DFT results

We ran r2SCAN+rVV10 on La₂AgAlTe₅ in Cmc2₁, no. 36 and found that its Te 5s PDOS per atom integrated over occupied states is 1.7, its band center ε_5s − E_VBM of occupied Te states is -10.82 eV, its Te 5p PDOS per atom integrated over occupied states is 4.5 and its band center ε_5p − E_VBM of occupied Te states is -2.36 eV.

When Ba6As2PTe in P21/c is calculated with r2SCAN+rVV10, the P 3p PDOS per atom integrated over occupied states is 5.0, the DOS-weighted average of E − EF over occupied P 3p states is -2.05 eV, the Te 5s PDOS per atom integrated over occupied states is 1.9, the DOS-weighted average of E − EF over occupied Te 5s states is -11.50 eV, the Te 5p PDOS per atom integrated over occupied states is 5.4 and the DOS-weighted average of E − EF over occupied Te 5p states is -3.38 eV.

When Ba2MnInTe5 in Cmc21 is calculated with r2SCAN+rVV10, the Ba 5p PDOS per atom integrated over occupied states is 6.0, the DOS-weighted average of E − EF over occupied Ba 5p states is -13.05 eV, the Mn 3d PDOS per atom integrated over occupied states is 5.4, the DOS-weighted average of E − EF over occupied Mn 3d states is -3.27 eV, the In 5s PDOS per atom integrated over occupied states is 1.1 and the DOS-weighted average of E − EF over occupied In 5s states is -6.00 eV.

We ran DFT (r2SCAN) on Ta₇Cu₁₀Ga₃₄ in Cmmm, no. 65 and found that its Ga 4p PDOS per atom integrated over occupied states is 2.1 and its DOS-weighted average of E − EF over occupied Ga 4p states is -4.08 eV.

When Ba₆Co₇F₂₆ in Cm, no. 8 is calculated with r2SCAN+U, the Ba 5p PDOS per atom integrated over occupied states is 6.0, the band center ε_5p − E_VBM of occupied Ba states is -10.88 eV, the Co 3d PDOS per atom integrated over occupied states is 7.1, the band center ε_3d − E_VBM of occupied Co states is -2.26 eV, the F 2p PDOS per atom integrated over occupied states is 5.8 and the band center ε_2p − E_VBM of occupied F states is -3.84 eV.

When SrLaMg₂Co in P4/mmm, no. 123 is calculated with DFT (r2SCAN), the La 5d PDOS per atom integrated over occupied states is 3.1, the DOS-weighted average of E − EF over occupied La 5d states is -1.58 eV, the La 4f PDOS per atom integrated over occupied states is 0.2, the DOS-weighted average of E − EF over occupied La 4f states is -1.03 eV, the Co 3d PDOS per atom integrated over occupied states is 8.0 and the DOS-weighted average of E − EF over occupied Co 3d states is -1.72 eV.

We ran DFT (r2SCAN) on CaZn₂As₂ in P3̄m1, no. 164 and found that its Zn 3d PDOS per atom integrated over occupied states is 10, its band center ε_3d − E_VBM of occupied Zn states is -7.51 eV, its As 4s PDOS per atom integrated over occupied states is 1.8, its band center ε_4s − E_VBM of occupied As states is -11.16 eV, its As 4p PDOS per atom integrated over occupied states is 4.8 and its band center ε_4p − E_VBM of occupied As states is -2.87 eV.

When Cd₂PCl₂ in P2₁/c, no. 14 is calculated with DFT (r2SCAN), the Cd 4d PDOS per atom integrated over occupied states is 10, the band center ε_4d − E_VBM of occupied Cd states is -8.36 eV, the P 3p PDOS per atom integrated over occupied states is 4.1, the band center ε_3p − E_VBM of occupied P states is -2.61 eV, the Cl 3p PDOS per atom integrated over occupied states is 5.7 and the band center ε_3p − E_VBM of occupied Cl states is -3.47 eV.

When Y12Ru3In2 in I4/mmm is calculated with DFT (r2SCAN), the Y 4d PDOS per atom integrated over occupied states is 2.0, the DOS-weighted average of E − EF over occupied Y 4d states is -1.49 eV, the Ru 4d PDOS per atom integrated over occupied states is 7.5, the DOS-weighted average of E − EF over occupied Ru 4d states is -2.08 eV, the In 5s PDOS per atom integrated over occupied states is 1.2 and the DOS-weighted average of E − EF over occupied In 5s states is -5.62 eV.

We ran r2SCAN+U+rVV10 on MoAs₂O₇ in P2₁/c, no. 14 and found that its O 2p PDOS per atom integrated over occupied states is 4.8 and its band center ε_2p − E_VBM of occupied O states is -3.20 eV.

We ran DFT (r2SCAN) on Ti₂Ir₅Ge in Pbam, no. 55 and found that its Ge 4p PDOS per atom integrated over occupied states is 3.0 and its DOS-weighted average of E − EF over occupied Ge 4p states is -5.20 eV.

When HfNbSn in I4/mmm, no. 139 is calculated with DFT (r2SCAN), the Hf 5d PDOS per atom integrated over occupied states is 3.1, the DOS-weighted average of E − EF over occupied Hf 5d states is -1.87 eV, the Nb 4d PDOS per atom integrated over occupied states is 4.3, the DOS-weighted average of E − EF over occupied Nb 4d states is -1.83 eV, the Sn 5s PDOS per atom integrated over occupied states is 1.2 and the DOS-weighted average of E − EF over occupied Sn 5s states is -8.25 eV.

When Zr₅Sn₃N in P6₃/mcm, no. 193 is calculated with DFT (r2SCAN), the Zr 4d PDOS per atom integrated over occupied states is 3.0, the DOS-weighted average of E − EF over occupied Zr 4d states is -2.11 eV, the Sn 5s PDOS per atom integrated over occupied states is 1.3, the DOS-weighted average of E − EF over occupied Sn 5s states is -7.97 eV, the Sn 5p PDOS per atom integrated over occupied states is 3.0 and the DOS-weighted average of E − EF over occupied Sn 5p states is -2.74 eV.

When Sr₃Y₂BiCu₃FeO₁₂ in Amm2, no. 38 is calculated with r2SCAN+U, the Y 4d PDOS per atom integrated over occupied states is 1.2, the band center ε_4d − E_VBM of occupied Y states is -3.70 eV, the Bi 6s PDOS per atom integrated over occupied states is 1.8, the band center ε_6s − E_VBM of occupied Bi states is -9.76 eV, the Bi 6p PDOS per atom integrated over occupied states is 1.5 and the band center ε_6p − E_VBM of occupied Bi states is -3.64 eV.

We ran DFT (r2SCAN) on Ti₂NiGe₂ in C2/m, no. 12 and found that its Ge 4p PDOS per atom integrated over occupied states is 3.2 and its DOS-weighted average of E − EF over occupied Ge 4p states is -3.77 eV.

When Ca₂Rh₂Ga₃ in C2/m, no. 12 is calculated with DFT (r2SCAN), the Rh 4d PDOS per atom integrated over occupied states is 8.6, the DOS-weighted average of E − EF over occupied Rh 4d states is -2.43 eV, the Ga 4s PDOS per atom integrated over occupied states is 1.3, the DOS-weighted average of E − EF over occupied Ga 4s states is -6.54 eV, the Ga 4p PDOS per atom integrated over occupied states is 2.3 and the DOS-weighted average of E − EF over occupied Ga 4p states is -2.89 eV.

When EuBO3 in P-1 is calculated with DFT (r2SCAN), the Eu 5d PDOS per atom integrated over occupied states is 1.1, the band center ε_5d − E_VBM of occupied Eu states is -3.50 eV, the Eu 4f PDOS per atom integrated over occupied states is 6.2, the band center ε_4f − E_VBM of occupied Eu states is -1.10 eV, the B 2p PDOS per atom integrated over occupied states is 1.0 and the band center ε_2p − E_VBM of occupied B states is -4.64 eV.

We ran DFT (r2SCAN) on Y3Ge5 in Fdd2 and found that its Y 4d PDOS per atom integrated over occupied states is 2.2, its DOS-weighted average of E − EF over occupied Y 4d states is -2.61 eV, its Ge 4s PDOS per atom integrated over occupied states is 1.4, its DOS-weighted average of E − EF over occupied Ge 4s states is -8.76 eV, its Ge 4p PDOS per atom integrated over occupied states is 2.8 and its DOS-weighted average of E − EF over occupied Ge 4p states is -3.16 eV.

We ran DFT (r2SCAN) on LaZnAsO in R3̄m, no. 166 and found that its As 4s PDOS per atom integrated over occupied states is 1.7, its band center ε_4s − E_VBM of occupied As states is -10.89 eV, its As 4p PDOS per atom integrated over occupied states is 4.5, its band center ε_4p − E_VBM of occupied As states is -2.60 eV, its O 2p PDOS per atom integrated over occupied states is 4.7 and its band center ε_2p − E_VBM of occupied O states is -4.00 eV.

We ran r2SCAN+rVV10 on PtAuSe4 in C2/m and found that its Pt 5d PDOS per atom integrated over occupied states is 8.5, its DOS-weighted average of E − EF over occupied Pt 5d states is -4.36 eV, its Au 5d PDOS per atom integrated over occupied states is 9.3, its DOS-weighted average of E − EF over occupied Au 5d states is -4.98 eV, its Se 4p PDOS per atom integrated over occupied states is 4.3 and its DOS-weighted average of E − EF over occupied Se 4p states is -3.95 eV.

We ran r2SCAN+U on Mn₃O₂F₄ in Pmn2₁, no. 31 and found that its Mn 3d PDOS per atom integrated over occupied states is 4.9, its band center ε_3d − E_VBM of occupied Mn states is -3.61 eV, its O 2p PDOS per atom integrated over occupied states is 5.1, its band center ε_2p − E_VBM of occupied O states is -3.60 eV, its F 2p PDOS per atom integrated over occupied states is 5.7 and its band center ε_2p − E_VBM of occupied F states is -5.36 eV.

When Sc₂RuInC in P4/mmm, no. 123 is calculated with DFT (r2SCAN), the Sc 3d PDOS per atom integrated over occupied states is 1.8, the DOS-weighted average of E − EF over occupied Sc 3d states is -2.54 eV, the Ru 4d PDOS per atom integrated over occupied states is 7.0, the DOS-weighted average of E − EF over occupied Ru 4d states is -2.83 eV, the In 5s PDOS per atom integrated over occupied states is 1.2 and the DOS-weighted average of E − EF over occupied In 5s states is -6.39 eV.

When Sr2MnN3 in Cmce is calculated with DFT (r2SCAN), the Mn 3d PDOS per atom integrated over occupied states is 5.1, the band center ε_3d − E_VBM of occupied Mn states is -4.00 eV, the N 2p PDOS per atom integrated over occupied states is 4.4 and the band center ε_2p − E_VBM of occupied N states is -3.23 eV.

When LaRh₃Sb in Cmcm, no. 63 is calculated with DFT (r2SCAN), the Sb 5s PDOS per atom integrated over occupied states is 1.4, the DOS-weighted average of E − EF over occupied Sb 5s states is -10.56 eV, the Sb 5p PDOS per atom integrated over occupied states is 3.1 and the DOS-weighted average of E − EF over occupied Sb 5p states is -4.42 eV.

We ran r2SCAN+rVV10 on Cs₂TaSeBr₅ in I4mm, no. 107 and found that its Cs 5p PDOS per atom integrated over occupied states is 6.0, its band center ε_5p − E_VBM of occupied Cs states is -6.99 eV, its Ta 5d PDOS per atom integrated over occupied states is 3.5, its Se 4p PDOS per atom integrated over occupied states is 4.5, its band center ε_4p − E_VBM of occupied Se states is -1.10 eV and its Br 4p PDOS per atom integrated over occupied states is 5.4.

We ran r2SCAN+rVV10 on KTlCaBr₆ in P3̄1c, no. 163 and found that its K 3p PDOS per atom integrated over occupied states is 6.0, its band center ε_3p − E_VBM of occupied K states is -11.58 eV, its Tl 6s PDOS per atom integrated over occupied states is 1.1, its band center ε_6s − E_VBM of occupied Tl states is -5.23 eV, its Tl 6p PDOS per atom integrated over occupied states is 1.4 and its Br 4p PDOS per atom integrated over occupied states is 5.5.

When Zn2(PO4)(OH) in Pnnm is calculated with DFT (r2SCAN), the Zn 3d PDOS per atom integrated over occupied states is 10, the band center ε_3d − E_VBM of occupied Zn states is -4.24 eV, the H 1s PDOS per atom integrated over occupied states is 0.3, the band center ε_1s − E_VBM of occupied H states is -6.22 eV, the P 3p PDOS per atom integrated over occupied states is 1.0 and the band center ε_3p − E_VBM of occupied P states is -5.62 eV.

When TaNi2TeSe2 in P21/m is calculated with r2SCAN+rVV10, the Ni 3d PDOS per atom integrated over occupied states is 8.8, the DOS-weighted average of E − EF over occupied Ni 3d states is -1.94 eV, the Ta 5d PDOS per atom integrated over occupied states is 4.0, the DOS-weighted average of E − EF over occupied Ta 5d states is -3.22 eV, the Te 5s PDOS per atom integrated over occupied states is 1.8 and the DOS-weighted average of E − EF over occupied Te 5s states is -11.69 eV.

We ran DFT (r2SCAN) on BiCuSCl₂ in Cmcm, no. 63 and found that its Bi 6s PDOS per atom integrated over occupied states is 1.9, its band center ε_6s − E_VBM of occupied Bi states is -11.06 eV, its Bi 6p PDOS per atom integrated over occupied states is 2.0, its Cu 3d PDOS per atom integrated over occupied states is 9.8, its band center ε_3d − E_VBM of occupied Cu states is -1.22 eV and its S 3p PDOS per atom integrated over occupied states is 4.7.

When SrAu₅Zn₂ in Immm, no. 71 is calculated with DFT (r2SCAN), the Au 5d PDOS per atom integrated over occupied states is 9.8, the DOS-weighted average of E − EF over occupied Au 5d states is -4.47 eV, the Zn 3d PDOS per atom integrated over occupied states is 10 and the DOS-weighted average of E − EF over occupied Zn 3d states is -7.58 eV.

We ran r2SCAN+rVV10 on SrCa₂Sb₂ in P3̄m1, no. 164 and found that its Sb 5s PDOS per atom integrated over occupied states is 1.8, its band center ε_5s − E_VBM of occupied Sb states is -8.01 eV, its Sb 5p PDOS per atom integrated over occupied states is 5.0 and its band center ε_5p − E_VBM of occupied Sb states is -1.10 eV.

We ran DFT (r2SCAN) on Y₂Cu₄AlGe₃ in P4̄m2, no. 115 and found that its Y 4d PDOS per atom integrated over occupied states is 2.2, its DOS-weighted average of E − EF over occupied Y 4d states is -2.62 eV, its Cu 3d PDOS per atom integrated over occupied states is 9.7, its DOS-weighted average of E − EF over occupied Cu 3d states is -3.70 eV, its Al 3p PDOS per atom integrated over occupied states is 2.4 and its DOS-weighted average of E − EF over occupied Al 3p states is -3.81 eV.